MgZn6O7 (I-4m2), Fe substituting for Zn (site 3 of 3), 8.33% Fe; HSE (remark: doubtful); calculated widest gap near the Fermi level 1.393 eV
Ca₂CuAl₃ (10-10) surface (P6₃/mmc), 9.7 Å film; SevenNet-l3i5 (machine-learned potential); surface energy 0.59 J/m2
tetragonal bismuth oxybromide (P4/nmm), nanosheet, 2 layers; r²SCAN+rVV10; ionization energy 7.48 eV; vs measured: BiOBr (P4/nmm): ionisation energy 5.94 eV (as-prepared powder, UPS)
karelianite (vanadium sesquioxide); GGA-PBEsol; net magnetic moment 0.44 μB/atom